compound	case	functional	remark	segregation energy from its most stable site in bulk Ru (negative if bound) [eV]
interstitial O at the asymmetric 22° grain boundary (10 -9 -1 7)/(5 -11 6 7) in hcp Ru	site ranked 26 of 136 from the most stable by a learned potential, 0.84 solute atoms per nm²	GGA-PBEsol	not checked against measurements; the solute changed the boundary's structure	-2.14